Calculated properties

PET-OMat-S (machine-learned potential) run on Zr2CoNi9 [No. 123], point defect V(Zr)[0], vs. pure elements, 48 atoms/cell finished: ΔE_f = 3.4 eV
r2SCAN+rVV10 run on scheelite-type ScVO4 [I41/a], Sn substituting for V, 1 in 10 finished: total spin moment per cell = 0.999 μ_B, largest local spin magnetic moment μ_spin = 0.086 μ_B
r²SCAN run on Ti6HfIn [No. 38] finished: mean atomic volume = 18 Å^3/atom
MS-PBEl run on HfZrTi2Se8 [No. 12], 2D sheet, thickness of 2 layers finished: VBM depth below vacuum = 5.4 eV
r²SCAN run on FeCoNi3 [No. 160] finished: lowest zone-center optical phonon frequency (negative if imaginary) = 79.27 1/cm
HSE run on Rb2SiAs2 [No. 72], point defect Si(i)[0], calculated in a cell of 30 atoms finished: calculated maximum gap around the Fermi energy = 1.579 eV, calculated occupied-unoccupied gap = 1.579 eV
HSE run on RbGeF2Cl (010) [No. 11], 15.0 Å thick film finished: E_vac − E_CBM = 1.9 eV
GGA-PBEsol run on Ni2AgSn4 [No. 166] finished: mean atomic volume = 19 Å^3/atom
DFT-LDA run on Ag2ZnSiO4 [No. 7], point defect Se(Zn), substituted fraction x = 1/4 (remark: doubtful: it includes the strain energy of another functional's geometry) finished: substitution energy = 3.5 eV
r²SCAN run on AlB6N4P3 [R3m], Si substituting for P (site 2 of 3), 16.7% Si finished: length of lattice vector a = 2.937 angstrom, c lattice constant = 51.23 angstrom, average distance from the dopant site to its 4 nearest neighbors = 1.990 angstrom, relative change in volume per atom = 0.283 %
HISS+SOC run on ScPtGa [Pnma], (010) surface, 4.3 Å film finished: electron work function = 4.3 eV
r²SCAN run on monoclinic Pt3Si (110), 9.1 Å thick film finished: surface energy σ = 1.5 J m-2
PBEsol+D3(BJ) run on Mg3HgSe4 [No. 31], point defect Cd(Hg), substituted fraction x = 1/4 (remark: doubtful: it includes the strain energy of another functional's geometry) finished: substitution energy = -0.7 eV
GGA-PBEsol run on TiPt9Cu2 [No. 123], point defect V(Pt)[0] (site 4 of 4), calculated in a cell of 48 atoms finished: average DOS within approximately ±0.4 eV of the Fermi level = 0.864 states/eV per atom
HSE run on scandium(III) selenide (001) [No. 70], 5.7 Å thick film finished: E_vac − E_CBM = 3.5 eV
MACE-MPA-0 (machine-learned potential) run on Ti2Pt3Zn [No. 12] finished: bulk modulus K = 195 GPa
PET-OMat-S (machine-learned potential) run on HfCoGe2 [No. 129] finished: formation energy from the elements = -0.5 eV atom⁻¹
r2SCAN+D3(BJ) run on SrAs2O6 (10-11) [No. 193], 3.9 Å thick film finished: E_vac − E_CBM = 3.9 eV
GGA-PBEsol run on Ti5Ru4Ga [No. 123] (remark: without LO-TO splitting) finished: top zone-centre optical mode = 360 1/cm
BEEF-vdW run on Mg2Cd2PdPtCu6 [No. 160] (remark: doubtful: it includes the strain energy of another functional's geometry) finished: mixing enthalpy with respect to R-3m Mg4PdPtCu6 and R-3m Cd4PdPtCu6 = -12.24 meV per atom
HSEsol run on InGa2Al4N7 [No. 160], point defect V(Ga)[0] (site 1 of 2), calculated in a cell of 42 atoms (remark: doubtful) finished: calculated maximum gap around the Fermi energy = 0.735 eV
GGA-PBEsol run on Y5Ir2Pb [No. 69] finished: average DOS within approximately ±0.4 eV of the Fermi level = 0.942 states/eV per atom
HSE run on Ba2LaFeO6 [Fm-3m] (remark: not the ground state) finished: mean atomic volume = 15 Å^3/atom
r²SCAN run on Ta4Rh5In (101) [No. 123], 8.5 Å thick film finished: surface energy σ = 2.6 J m-2
GGA-PBEsol run on Hf2AsP [R-3m], Zr substituting for Hf, 1 in 32 finished: average DOS within approximately ±0.4 eV of the Fermi level = 0.397 states/eV per atom
optB88-vdW run on In6GaSn2 [No. 12] (remark: doubtful) finished: average DOS within approximately ±0.2 eV of the Fermi level = 0.412 states/eV per atom
HSE run on CaYRh4Sn2 (11-20) [No. 187], 4.4 Å thick film finished: electron work function = 3.6 eV
MS-B86bl run on orthorhombic calcium zirconate [No. 62], point defect Ta(Ca), substituted fraction x = 1/8 (remark: doubtful: it includes the strain energy of another functional's geometry) finished: substitution energy = 6.1 eV
vdW-DF2 run on Zr2ZnAl, slab model of the (100) surface, thickness ≈ 11 Å, indexed as {110} in the underlying tetragonal cell finished: electron work function = 4.1 eV
GGA-PBEsol run on Pd6CdGa [No. 187] finished: formation energy from the elements = -0.3 eV atom⁻¹
MACE-MPA-0 (machine-learned potential) run on Ta2WAl [No. 123] finished: mean atomic volume = 17 Å^3/atom
r²SCAN run on PtNi5Sn2 [No. 139], point defect Ge(Sn), substituted fraction x = 1/8 finished: average DOS within approximately ±0.4 eV of the Fermi level = 0.676 states/eV per atom